Computed values

compound  space group  case  theory  remark  result  measured
LiBiHf2O6  #123  -  DFT (PBEsol)  doubtful: it includes the strain energy of another functional's geometry  energy of formation -2.63 eV per atom  -
ordered ZnSe0.75Te0.25  #156  -  DFT-LDA  -  hole mass (harmonic mean over directions) 0.236 m_e  -
hexagonal Y2O2S  P-3m1  -  DFT (PBE)  -  density 4.842 g/cm³; lattice constant a 3.804 Å; lattice constant c 6.619 Å; mean distance from the Y site to its 4 nearest neighbours 2.278 Å  density = 4.9 g/cm³ (Tb-activated phosphor), a = 3.79, c = 6.596 Å
Li4TaCo3O8  #166  -3% uniaxial deformation along [0001]  DFT (PBEsol)  -  lattice constant a 5.859 Å; lattice constant c 14.23 Å; density 6.044 g/cm³; mean distance to the nearest neighbour 2.017 Å; shortest distance from Li to its first shell of neighbours 2.049 Å; longest distance from Li to its first shell of neighbours 2.142 Å  -
SnPbGe2Si16  #6  (001)-plane biaxial strain: +1.5%  DFT (PBE)  -  longest distance from Ge to its first shell of neighbours 2.458 Å; strain normal to the (001) plane -0.555 %  -
ordered In0.5Al0.25Ga0.25P0.75As0.25  #25  pressurized to 1 GPa  DFT (PBE)  without LO-TO splitting  top optical phonon 387 cm⁻¹  -
RbLuV2O7  P4/mmm  -  r2SCAN meta-GGA  -  net moment 0.00 μB per atom  -
L21 AuCuZn2  -  +2% uniaxial deformation along [111]  r2SCAN+D3(BJ)  -  density of states within about 0.2 eV of the Fermi level 0.235 states/eV per atom; mean Fermi velocity 14.09 10⁵ m/s  -
TiMoN2  #174  (0001)-plane biaxial strain: +1.6%  r2SCAN meta-GGA  -  volume 10.8 Å³ per atom  -
PdMn  #221  keeping the HgMn lattice  DFT (PBEsol)  -  density of states within about 0.4 eV of the Fermi level 0.601 states/eV per atom; largest spin moment on one atom 4.058 μB  unstrained PdMn (P4/mmm): ordered moment = 4.4 μB (for Mn, neutron diffraction)
brownmillerite Sr2In2O5  Ima2  +1.6% uniaxial strain along [100]  DFT (PBEsol)  doubtful  hole mass (harmonic mean over directions) 0.732 m_e  -
rhombohedral LaAlO3  #167  (0001)-plane biaxial strain: -2%  PET-MAD-S 1.6 (machine-learned potential)  doubtful  energy relative to the unstrained cell 12.32 meV/atom; mean in-plane stress, positive in tension -9.497 GPa  -
Lu  Fm-3m  -  DFT (PBEsol)  -  bulk modulus 47 GPa  Lu (P63/mmc): bulk modulus = 48 GPa (polycrystal, 298 K)
AuAg3In2  P-6m2  at 4 GPa  DFT (PBEsol)  -  change in volume -3.477 %  -
IrCu2  #164  (0001)-plane biaxial strain: -1.5%  DFT (PBEsol)  -  density of states within about 0.2 eV of the Fermi level 0.620 states/eV per atom; energy relative to the unstrained cell 10.53 meV/atom  -
As2S3  -  sheet, on the lattice of As2Se3  r2SCAN meta-GGA  -  electron affinity 5.01 eV  -
ordered Sn0.25Ge0.75C  #166  -  DFT-LDA  doubtful: it includes the strain energy of another functional's geometry  energy relative to the Pm order 22.83 meV/atom  -
Sc6InN7  #71  pressurized to 6 GPa  MACE-MPA-0 (machine-learned potential)  -  volume 11.3 Å³ per atom  -
WS2  -  sheet, +2% in-plane uniaxial strain perpendicular to the shortest lattice vector, other dimensions fixed  r2SCAN meta-GGA  -  ionization potential 5.84 eV  -
InVP2Br2  P-6m2  -0.5% biaxial strain in the (0001) plane  SCAN  -  density of states within about 0.2 eV of the Fermi level 0.532 states/eV per atom  -
ordered Cd0.5Zn0.5S  #160  -  DFT (PBEsol)  -  energy of formation -0.68 eV per atom  -
MnGa  #123  keeping the TiGa lattice  DFT (PBE)  -  mean distance to the nearest neighbour 2.814 Å; mean distance from the Mn site to its 12 nearest neighbours 2.815 Å  -
NiAs-type CrSb  P63/mmc  -  r2SCAN meta-GGA  -  density of states within about 0.2 eV of the Fermi level 0.422 states/eV per atom; mean Fermi velocity 5.010 10⁵ m/s; spin polarisation near the Fermi level 71.62 %; largest spin moment on one atom 3.341 μB  ordered moment = 2.7 μB (for Cr, 298 K, neutron diffraction)
ZnSiN2  #160  under biaxial strain of +1.6% in the (0001) plane, other dimensions fixed  PET-MAD-S 1.6+D3(BJ) (machine-learned potential)  without LO-TO splitting  top optical phonon 1005 cm⁻¹  -